Calculated properties

According to r2SCAN, of the electrons alone, at long wavelengths, La3O4Br in R-3m has an index of refraction of 2.022 and an optical birefringence of 0.024.
According to r2SCAN+D4, ZnLi3NCl2 in R3m, #160 has a net magnetic moment μ of 0.00 μB/atom.
According to r2SCAN, alpha-PbO2-type germanium oxide has a volumetric mass density of 6.35 g/cm^3, a formation energy ΔE_cp relative to the most competing phases of 36 meV/atom and a cohesive energy of 4.97 eV/atom. When GeO2 (phase not stated) is measured, the cohesive energy is 5.01 eV per atom (heats of formation). When GeO2 (α, tetragonal, P42/mnm) is measured, the density is 6.239 g/cm³ (293 K).
According to HSE06+D3, BeHgBr4 in P-42c, #112 has an average volume per atom of 28.9 Å³ per atom.